Simulation summary

Compound; Space group; Functional; Result
Lu2O2Te; Amm2; DFT-PBEsol; formation energy from the elements -2.90 eV per atom
K8Gd8O13N3H3; R-3m; DFT-r2SCAN; average volume per atom 15.7 Å^3/atom